Calculations on a C atom (in CO; bonded to O, and to O and Si of the surface) of reacted CO (inserted into a surface Si-O bond) on dried amorphous SiO2 substrate with exposed, strained silicon sites and 1.4 × 10¹⁴ free OH groups per cm² (surface concentration Γ = 0.69 nm⁻²) with r2SCAN on r2SCAN+rVV10 geometries (remark: one small patch, and a learned potential made the glass; the surface is metastable, as it has a lower form; other products may be lower; less sure, as electrons probably drifted into a level that the hole pulls down) yield a Q_Bader of C (final state, incl. core-hole charge) of 0.39 e and a number of electrons gained by the adsorbate on core-hole formation from Bader analysis, which overestimates the charge transfer of 0.82.